Within r2SCAN, a (010) slab of orthorhombic HfPtGe2 (space group #31) (11.5 Å film) is found to have a D(E) averaged from about 0.2 eV below to about 0.2 eV above EF of 0.499 states/eV per atom.

Within PBEsol, a (111) slab of cubic AuBi2 (space group #225) (16.4 Å film) (remark: doubtful) is found to have a D(E) averaged from about 0.2 eV below to about 0.2 eV above EF of 0.477 states/eV per atom.

Within PBEsol, a (100) slab of tetragonal RuCuAl4 (space group #97) (5.9 Å film) is found to have a D(E) averaged from about 0.2 eV below to about 0.2 eV above EF of 0.714 states/eV per atom.

A thin (100)-oriented layer of CaCO (about 9 Å thick, with Ge for the outermost C) was studied in PBEsol, where its D(E) averaged from about 0.2 eV below to about 0.2 eV above EF equals 0.470 states/eV per atom.

Within PBEsol, the (110) surface of L10 PtFe (space group P4/mmm) (9.5 Å film) is found to have a D(E) averaged from about 0.2 eV below to about 0.2 eV above EF of 0.890 states/eV per atom, a spin polarisation in the vicinity of the Fermi level of -48.45 % and a maximum site-projected spin moment of 3.073 Bohr magnetons.

Within optB88-vdW, a (0001) slab of trigonal Ru2Ir (space group #164) (6.6 Å film) is found to have a D(E) averaged from about 0.2 eV below to about 0.2 eV above EF of 1.024 states/eV per atom.

Within LDA, a thin (100)-oriented layer of LiFeAs (about 8 Å thick, with Na for the outermost Li) is found to have a D(E) averaged from about 0.2 eV below to about 0.2 eV above EF of 0.632 states/eV per atom, a spin polarisation in the vicinity of the Fermi level of -27.64 % and a maximum site-projected spin moment of 1.819 Bohr magnetons.

Within LDA, a (110) film of W (about 9 Å thick, with In for the outermost W) is found to have a D(E) averaged from about 0.2 eV below to about 0.2 eV above EF of 0.813 states/eV per atom.

Within r2SCAN, a (100) slab of tetragonal LiLaVO4 (space group #129) (3.8 Å film) is found to have a D(E) averaged from about 0.2 eV below to about 0.2 eV above EF of 0.244 states/eV per atom and a maximum site-projected spin moment of 0.744 Bohr magnetons.

Within r2SCAN, a (100) slab of orthorhombic TiNiGe2 (space group #31) (9.7 Å film) is found to have a D(E) averaged from about 0.2 eV below to about 0.2 eV above EF of 0.522 states/eV per atom.

FeNiB2 (space group Pmn21) was studied in PBE (remark: doubtful), where its D(E) averaged from about 0.2 eV below to about 0.2 eV above EF equals 0.269 states/eV per atom.

Within PBE+D3(BJ), an ultrathin sheet of rhombohedral CaNiPI (space group #160) (1 layer) is found to have a D(E) averaged from about 0.2 eV below to about 0.2 eV above EF of 0.818 states/eV per atom.

A sheet of TaTe2 (space group P63/mmc) (1 layer) was studied in PBE+D3(BJ), where its D(E) averaged from about 0.2 eV below to about 0.2 eV above EF equals 0.684 states/eV per atom.

Within PBE, a (110) slab of alpha-Fe (5.9 Å film) is found to have a D(E) averaged from about 0.2 eV below to about 0.2 eV above EF of 1.168 states/eV per atom, a spin polarisation in the vicinity of the Fermi level of -11.39 % and a maximum site-projected spin moment of 2.526 Bohr magnetons.

A (11-20) slab of trigonal SnGe4C (space group #156) (3.9 Å film) was studied in PBEsol, where its D(E) averaged from about 0.2 eV below to about 0.2 eV above EF equals 0.709 states/eV per atom.

TaNbC (space group P3m1) was studied in PBEsol, where its D(E) averaged from about 0.2 eV below to about 0.2 eV above EF equals 0.304 states/eV per atom, its GH equals 125.3 GPa, its isotropic Young's modulus in the Voigt–Reuss–Hill (VRH) scheme equals 322.9 GPa, its elastic stiffness c11 equals 465.8 GPa, its elastic stiffness c12 equals 158.8 GPa and its elastic stiffness c13 equals 139.3 GPa.

Within LDA, KTiSe2 (space group R3m) is found to have a D(E) averaged from about 0.2 eV below to about 0.2 eV above EF of 0.560 states/eV per atom, a mean Fermi speed of 2.335 10⁵ m/s, a spin polarisation in the vicinity of the Fermi level of 29.55 % and a maximum site-projected spin moment of 0.790 Bohr magnetons.

A (11-20) slab of rhombohedral SnHfGe2 (space group #160) (13.0 Å film) was studied in PBE (remark: doubtful: the cells may differ in a second way, such as a distortion that only some of them made, so their differences needn't come from the stated change), where its D(E) averaged from about 0.2 eV below to about 0.2 eV above EF equals 0.461 states/eV per atom.

A (100) slab of orthorhombic ordered Nb0.5Ta0.5 (space group #65) (8.2 Å film) was studied in PBE, where its D(E) averaged from about 0.2 eV below to about 0.2 eV above EF equals 0.898 states/eV per atom.

tetragonal ordered Zr0.5Ti0.5N (space group #123) was studied in LDA, where its D(E) averaged from about 0.2 eV below to about 0.2 eV above EF equals 0.401 states/eV per atom and its mean Fermi speed equals 7.555 10⁵ m/s.

Within LDA, a (11-20) slab of hexagonal ordered Hf0.5Zr0.5C (space group #187) (10.0 Å film) is found to have a D(E) averaged from about 0.2 eV below to about 0.2 eV above EF of 0.396 states/eV per atom.

Within r2SCAN, the (11-20) surface of Pt2NiCuAl5 (space group P3m1) (8.1 Å film) is found to have a D(E) averaged from about 0.2 eV below to about 0.2 eV above EF of 0.492 states/eV per atom.

A (110) slab of tetragonal InPb4Te5 (space group #139) (6.4 Å film) was studied in PBEsol, where its D(E) averaged from about 0.2 eV below to about 0.2 eV above EF equals 0.217 states/eV per atom.

Within revPBE, trigonal TiMoN2 (space group #164) (remark: doubtful) is found to have a D(E) averaged from about 0.2 eV below to about 0.2 eV above EF of 0.271 states/eV per atom and a mean Fermi speed of 3.472 10⁵ m/s.